Compound & Symmetry & Case & Theory & Remark & Result \\
\hline
TaLuO$_{4}$ & P2/c, No. 13 & - & r²SCAN & doubtful: it includes the strain energy of another functional's geometry & energy of formation -3.62 eV/atom \\
GeSi$_{11}$ & Cm, No. 8 & neutral vacant Si site (site 9 of 11), 36 atoms per supercell & HSE06 & doubtful & net spin moment of the cell 2 μB \\
ordered WS$_{1.5}$Se$_{0.5}$ & P3m1, No. 156 & As atom occupying a Se lattice site, 1/4 substitution & PBE+D3(BJ) & - & lattice constant a 3.188 Å; lattice constant c 12.17 Å; mean distance from the doped site to its 3 nearest neighbours 2.550 Å; change in volume per atom -0.583 % \\
SnS2 & I41/amd & As substituting for S, 1 in 16 & PBEsol & - & lattice constant a 7.295 Å; lattice constant c 10.47 Å; mean distance from the doped site to its 3 nearest neighbours 2.716 Å; change in volume per atom 0.396 % \\
AlZr$_{2}$C MAX phase & - & (11$\bar{2}$0) surface plane, thickness t = 6.6 Å & PBEsol & - & work function 3.03 eV \\
Zr$_{2}$Hf$_{3}$S$_{9}$Se & Cm, No. 8 & - & r2SCAN+D3(BJ) & - & hole mass (harmonic mean over directions) 0.746 m_e \\
SbVSe$_{4}$ & P2/m, No. 10 & - & LDA & - & net moment 0.00 μB/atom \\
Pt$_{3}$Pd$_{3}$Fe$_{2}$ & Fmm2, No. 42 & - & PBE & - & net moment 0.99 μB/atom \\
O2-LiCoO2 & - & (11-20) surface, 7.0 Å thin film & PBE & - & theoretical band gap 0.00 eV \\
InY$_{3}$N$_{4}$ & I4/mmm, No. 139 & Sn atom occupying an In lattice site, 1/4 substitution & PET-OMat-S (machine-learned potential) & - & substitution energy 0.37 eV \\
TiVTe4 & P2/m & sheet, 2 layers & HSE06 & - & net moment 0.28 μB/atom \\
Sc$_{2}$Se$_{2}$Te & R3m, No. 160 & two-dimensional crystal, 2-layer & LDA & doubtful & electron affinity 5.46 eV \\
Fe$_{3}$Ge$_{2}$ & P$\bar{6}$m2, No. 187 & (11$\bar{2}$0) surface plane, thickness t = 5.9 Å & r²SCAN & doubtful: it includes the strain energy of another functional's geometry & surface energy 1.59 J/m2 \\
NbRuO$_{4}$ & F222, No. 22 & - & PBEsol & - & net moment 0.04 μB/atom \\
Ti$_{3}$HfSi$_{3}$Ge & Pm, No. 6 & Mo atom occupying a Ti lattice site (site 3 of 3), 1/12 substitution & MACE-MPA-0 (machine-learned potential) & - & substitution energy 0.98 eV \\
PdTiSi$_{2}$ & P2$_{1}$/m, No. 11 & - & PW91 & - & theoretical band gap 0.00 eV \\
P$_{2}$Te$_{3}$ & Pnma, No. 62 & (010) surface plane, thickness t = 5.8 Å & PBE & - & theoretical smallest direct gap 0.460 eV \\
GeSn$_{3}$Si$_{2}$N$_{8}$ & Pm, No. 6 & - & HSE06@PBE & - & theoretical band gap 2.66 eV \\
ZrHfSe$_{2}$Te$_{2}$ & Pm, No. 6 & two-dimensional crystal, 1L & LDA & doubtful: the k-mesh, or the interpolation on it, may be too coarse & density of states within about 0.2 eV of the Fermi level 0.196 states/eV per atom \\
MoWGe$_{2}$Si$_{2}$ & Amm2, No. 38 & (010) surface plane, thickness t = 9.3 Å & PBE & - & density of states within about 0.2 eV of the Fermi level 0.511 states/eV per atom \\
Zn$_{4}$SO$_{3}$ & P3m1, No. 156 & - & PBE & - & energy of formation -1.24 eV/atom \\
Ru$_{3}$ThB$_{2}$ & P6/mmm, No. 191 & - & r²SCAN & - & density of states within about 0.4 eV of the Fermi level 0.633 states/eV per atom; shear modulus (Hill average) 109.8 GPa; Young's modulus (Hill average) 286.0 GPa; elastic constant C11 421.0 GPa; elastic constant C12 178.8 GPa; elastic constant C13 144.5 GPa \\
trigonal Ti$_{2}$C & R$\bar{3}$m, No. 166 & (11$\bar{2}$0) surface plane, thickness t = 4.6 Å & PBEsol & - & surface energy 3.16 J/m2 \\
Cd3Mg3Zn2S5Se3 & Cm & - & PBE & - & energy of formation -0.92 eV/atom \\